Task: estimate the LDA result for SmPt2Ge (Pnma, No. 62).
Answer: shear modulus 53 GPa and Young's modulus 144 GPa

Q: What does r2SCAN give for KHf3N4 (P63mc, No. 186) (non-spin-polarized)?
A: The shear modulus is 84.3 GPa and the Young's modulus is 215 GPa.

Q: What does r²SCAN+rVV10 give for Rb6CuZnNb3Te12 (P-1, No. 2)?
A: The shear modulus is 6 GPa and the Young's modulus is 15 GPa.

Task: estimate the r²SCAN+rVV10 result for SnClF2 (Cm, No. 8).
Answer: shear modulus 16 GPa and Young's modulus 41 GPa

Task: estimate the r2SCAN result for Ru2O5 (P42/mnm).
Answer: shear modulus 27 GPa and Young's modulus 70 GPa

Q: What does PBEsol give for SmZrN2 (R-3m, No. 166)?
A: The shear modulus is 141 GPa and the Young's modulus is 347 GPa.

Task: estimate the r²SCAN+rVV10 result for Sm4(HO2)(SeO4)4(OH)3·4H2O (P1, No. 1).
Answer: shear modulus 27 GPa and Young's modulus 69 GPa

Task: estimate the r²SCAN+rVV10 result for Ag2ZnSnS4 (I-4, No. 82).
Answer: shear modulus 15 GPa and Young's modulus 42 GPa

Task: estimate the r²SCAN+rVV10 result for CaY14HfON15 (P4/mmm, No. 123).
Answer: shear modulus 129 GPa and Young's modulus 310 GPa

Q: What does r2SCAN give for CoMoN2 (P63/mmc, No. 194)?
A: The shear modulus is 145 GPa and the Young's modulus is 370 GPa.

Q: What does r2SCAN give for IrS2 (P-1)?
A: The shear modulus is 35 GPa and the Young's modulus is 86 GPa.

Q: What does r²SCAN+D4 give for Bi6Te2S (P-3m1, No. 164)?
A: The shear modulus is 17 GPa and the Young's modulus is 44 GPa.

Q: What does r²SCAN+U give for MnTi2O6 (C2/m, No. 12)?
A: The shear modulus is 75 GPa and the Young's modulus is 198 GPa.

Q: What does r2SCAN give for LaMgB5O10 (P21/c)?
A: The shear modulus is 80 GPa and the Young's modulus is 204 GPa.

Q: What does r²SCAN+rVV10 give for HfW4Te8 (F-43m, No. 216)?
A: The shear modulus is 30 GPa and the Young's modulus is 79 GPa.

Q: What does r2SCAN give for Mn2Fe3Zn (P4/mmm, No. 123)?
A: The shear modulus is 56 GPa and the Young's modulus is 144 GPa.

Task: estimate the r2SCAN result for PaCo2Zn (P63/mmc, No. 194).
Answer: shear modulus 54 GPa and Young's modulus 136 GPa

Q: What does r2SCAN give for NaZn3GaSe5 (P212121, No. 19)?
A: The shear modulus is 26 GPa and the Young's modulus is 66 GPa.

Q: What does r2SCAN give for NiTa3S6 (P6322, No. 182)?
A: The shear modulus is 67 GPa and the Young's modulus is 162 GPa.

Task: estimate the r2SCAN result for FePt2Cd (I4/mmm).
Answer: shear modulus 65 GPa and Young's modulus 174 GPa

Task: estimate the r2SCAN result for CaGd2Al4SiO12 (I41/acd).
Answer: shear modulus 106 GPa and Young's modulus 265 GPa

Task: estimate the r2SCAN result for LiZn5Ti12O30 (Amm2, No. 38).
Answer: shear modulus 58 GPa and Young's modulus 157 GPa

Task: estimate the r2SCAN result for Be4ZrN4 (C2/c, No. 15).
Answer: shear modulus 128 GPa and Young's modulus 320 GPa

Q: What does r2SCAN give for Sr2CdTeO6 (P21/c)?
A: The shear modulus is 53 GPa and the Young's modulus is 139 GPa.